Computed values

[r²SCAN] TiO2-II: minimum optical phonon frequency ω_min at the Γ point (imaginary modes negative) = 147.4 cm-1, average lattice thermal conductivity at 300 K = 7.681 W/m·K, directionally averaged lattice thermal conductivity at 300 K without isotope scattering = 7.711 W/m·K [measured: TiO2 (phase not stated): thermal conductivity = 8.4 W/(m K) (ceramic, 300 K, 2% porosity)]
[r²SCAN] GdYIr3Ga (space group R3m), at 8 GPa: minimum optical phonon frequency ω_min at the Γ point (imaginary modes negative) = 57.85 cm-1
[GGA-PBEsol] HfGeO4 (space group I41/a): minimum optical phonon frequency ω_min at the Γ point (imaginary modes negative) = 139.9 cm-1, average lattice thermal conductivity at 300 K = 11.09 W/m·K, κph(300 K) perpendicular to the c axis = 12.17 W/m·K, c-axis lattice thermal conductivity at 300 K = 8.933 W/m·K, directionally averaged lattice thermal conductivity at 300 K without isotope scattering = 11.19 W/m·K
[PET-OMat-S (machine-learned potential)] Cu2ZnGeSe3Te (space group #8), constrained to the Cu2CdGeSe3Te lattice: minimum optical phonon frequency ω_min at the Γ point (imaginary modes negative) = 59.35 cm-1
[r²SCAN] MgAg2SnSe4 (space group #111), +3% strain along [001], no Poisson relaxation: minimum optical phonon frequency ω_min at the Γ point (imaginary modes negative) = 22.34 cm-1
[HISS] MgCd3O4 (space group #215): minimum optical phonon frequency ω_min at the Γ point (imaginary modes negative) = 91.96 cm-1
[Stillinger-Weber (force field)] Hg3S2Te (space group #156): minimum optical phonon frequency ω_min at the Γ point (imaginary modes negative) = 37.24 cm-1
[LDA] Be5S4Te (space group I-4m2): minimum optical phonon frequency ω_min at the Γ point (imaginary modes negative) = 96.25 cm-1, mean electronic dielectric constant ε∞ = 5.991, long-wavelength index of refraction (isotropic average) = 2.448, optical birefringence (extraordinary minus ordinary) = -0.025
[MACE-MPA-0 (machine-learned potential)] CdTiTa (space group P4/nmm): minimum optical phonon frequency ω_min at the Γ point (imaginary modes negative) = 71.22 cm-1
[MACE-MPA-0+D3(BJ) (machine-learned potential)] H (space group #139): minimum optical phonon frequency ω_min at the Γ point (imaginary modes negative) = 281.1 cm-1
[r²SCAN] NaAcSbH (space group #187): minimum optical phonon frequency ω_min at the Γ point (imaginary modes negative) = 68.95 cm-1
[r²SCAN] AgCu2Ga (space group P4/mmm) (remark: doubtful: differences from other cells or methods may come from unequal k-meshes, smearings or other settings): minimum optical phonon frequency ω_min at the Γ point (imaginary modes negative) = 78.77 cm-1
[HSE] Zr2GeC (space group #160), constrained to the Ti2GeC lattice: minimum optical phonon frequency ω_min at the Γ point (imaginary modes negative) = 162.4 cm-1
[GGA-PBEsol] TaCo2Ga (space group #225), -1.2% isotropic strain within the (001) plane: minimum optical phonon frequency ω_min at the Γ point (imaginary modes negative) = 179.0 cm-1
[GGA-PBEsol] CsAlSe2 (space group Ama2), on the lattice of CsAlTe2: minimum optical phonon frequency ω_min at the Γ point (imaginary modes negative) = 12.42 cm-1, mean electronic dielectric constant ε∞ = 3.339, long-wavelength index of refraction (isotropic average) = 1.827
[GGA-PBEsol] YTaN2O (space group #42): minimum optical phonon frequency ω_min at the Γ point (imaginary modes negative) = -144.0 cm-1, mean electronic dielectric constant ε∞ = 9.699, long-wavelength index of refraction (isotropic average) = 3.114